BaAu2 (space group P6/mmm, hexagonal) by HSE06 hybrid DFT -> N(E) within ~0.2 eV of E_F 0.277 states/eV per atom, G_Hill 17.77 GPa, Hill Young's modulus E_H 47.16 GPa, C11 86.36 GPa, C12 56.09 GPa, C13 28.00 GPa